Simulation summary

formula; symmetry; system; theory; result; experiment
rhombohedral In₂Co₃Te₂; R3̄m; spins ferromagnetic; GGA-PBE; magnetic moment per atom 0.33 Bohr magnetons per atom; -
cubic perovskite TaNaO₃; -; +4.5% shear strain between [110] and [001]; PET-OMAD-S (machine-learned potential); "strain energy 5.757 meV/atom; τ_shear 3.361 GPa"; -
tetragonal Ni₂Mn; I4/mmm; -; PET-OMat-S (machine-learned potential); V/N 11.7 Å³ per atom; -
hexagonal ordered Sr₀.₅Ca₀.₅Mg₂; P6₃mc; -3% biaxial strain in the (0001) plane; GGA-PBEsol; out-of-plane strain normal to (0001) 2.386 %; -
Al₃P₂N; -; free-standing 2D crystal; GGA-PBEsol; average two-dimensional elastic modulus E2D 68.66 N/m; -
ordered In₀.₅Ga₀.₅Se; -; free-standing 2D crystal; HSE06@PBE; calculated band gap 2.23 eV; -
tetragonal Ru₈Nb₄TaTi₃; P4mm; -; PET-OMat-S (machine-learned potential); V/N 15.5 Å³ per atom; -
wurtzite AlN; P6₃mc; -; GGA-PBEsol; Debye temperature (elastic) 918.9 K; Debye temperature = 1150 K (wurtzite)
face-centered cubic Cu; -; -; PET-OMat-S (machine-learned potential); "polycrystalline longitudinal sound velocity 4.848 km s⁻¹; polycrystalline transverse sound velocity 2.337 km s⁻¹; Debye temperature (elastic) 343.8 K"; longitudinal speed of sound = 5.01 km/s (approximate), transverse speed of sound = 2260 m/s (mean value), Debye temperature = 315 K (3-layer polytype, calorimetric, fitted where Cm = half of 3R)
α-quartz SiO2; P3221; -; GW (G₀W₀@PBE); calculated band gap 9.02 eV; band gap = 8.9 eV (α-quartz)
NaCl-type CdTe; -; -; GGA-PBE; "elastic modulus C44 15.43 GPa; VRH Poisson's ratio 0.318; polycrystalline longitudinal sound velocity 3.242 km s⁻¹; polycrystalline transverse sound velocity 1.674 km s⁻¹; Debye temperature (elastic) 182.1 K"; "CdTe (F-43m): Poisson's ratio = 0.4; CdTe (cubic, F-43m): Debye temperature = 162 K (300 K); CdTe (zincblende, F-43m): longitudinal speed of sound = 3.35 km/s, transverse speed of sound = 1.7 km/s (300 K)"
Ta2WMoS8; Cm; +4.5% shear strain between [010] and [100]; PBE+D3(BJ); "near-Fermi-level density of states (DOS, window half-width ≈ 0.4 eV) 0.413 states/eV per atom; strain energy 1.814 meV/atom; τ_shear 0.656 GPa"; -
hexagonal AgScO₃; P6₃cm; -; HSE06 hybrid DFT; calculated smallest direct gap 0.416 eV; -
FeCoNi; I4mm; -; EAM (force field); "elastic modulus C44 109.1 GPa; VRH Poisson's ratio 0.337; polycrystalline longitudinal sound velocity 5.188 km s⁻¹; polycrystalline transverse sound velocity 2.570 km s⁻¹; Debye temperature (elastic) 383.8 K"; FeCoNi (Fm-3m): Poisson's ratio = 0.35 (polycrystal)
monoclinic GeSn₂N₄; P2₁/m; +2% biaxial strain in the (001) plane; PET-OMat-S (machine-learned potential); V/N 15.9 Å³ per atom; -
rhombohedral Bi₂SnS₆; R3; +1% biaxial strain in the (0001) plane; PBE+D3(BJ); calculated band gap 0.00 eV; -
Rh2O3(II)-type Ga₂O₃; -; -; GGA-PBE; εs 18.0; Ga2O3 (β, monoclinic, C2/m): static permittivity = 10
rhombohedral ordered Mg₀.₅Zn₀.₅Se; R3̄m; -; DFT-LDA; electron band mass 0.20 mₑ; -
wurtzite MnN; -; +2% biaxial strain in the (0001) plane, other dimensions held; r2SCAN meta-GGA; magnetic moment per atom 1.16 Bohr magnetons per atom; -
TiV2RuO6; R3; +1% biaxial strain in the (0001) plane; GGA-PBEsol; out-of-plane strain normal to (0001) -1.229 %; -
trigonal VTiBa₂S₆; P3̄m1; +2% biaxial strain in the (0001) plane; r2SCAN meta-GGA; highest spin moment of any atom 0.549 μB; -
orthorhombic PbCdMg₂; Pmm2; -3% biaxial strain in the (100) plane; GGA-PBE; V/N 24.3 Å³ per atom; -
rutile MgF₂; -; -; GGA-PBE; εs 5.4; static permittivity = 5.165 (tetragonal, at 32.9 GHz)
Fe2Ag3Cu2Ga; Pmmm; -; PET-OMat-S (machine-learned potential); V/N 14.6 Å³ per atom; -